First-principles data

We ran PBE on Zn3Mg3N4 (P2/m) and found that its K0 is 101 GPa.
When MgGeN2 (R3m, no. 160) (-2% equibiaxial strain in (0001)) is calculated with PBE, the cell parameter a is 3.170 Å, the c is 16.45 Å, the density is 4.349 g/cm³, the average nearest-neighbor distance is 1.878 Å, the shortest Mg–neighbor distance in the first coordination shell is 1.986 Å and the longest Mg–X distance (X = first-shell neighbor) is 2.162 Å. As measured, unstrained MgGeN2 (Pna21) has a density of 4.41 g/cm³ (X-ray density, X-ray powder diffraction).